Calculated properties

* borosilicate glass (Si₃₀B₈O₇₂ model, Si:B = 15:4), one H2O molecule, at one cell's lowest site, centred 2.04 Å from the nearest atom of the undisturbed glass, closest contact O to B 1.63 Å: r²SCAN+rVV10 (remark: not checked against measurements; the glass is a bond-switching model) solution energy (relative to the free gas, negative if bound) -0.85 eV, zero-point energy (ZPE) contribution to the energy of solution 0.16 eV